r2SCAN run on Zn2Ti2SnO7 [Cmcm] finished: electron density-of-states effective mass = 2.6 m_e, conduction-band effective DOS at 300 K = 1e+20 per cm³, spacing of the two lowest CBs = 0.07 eV, effective mass (holes) = 2.6 m_e, valence band DOS mass = 4.3 m_e, 300 K effective density of valence-band states NV = 2.2e+20 per cm³
r2SCAN run on La2SnSi2 [P4/mbm] finished: volume per atom = 25.7 A^3/atom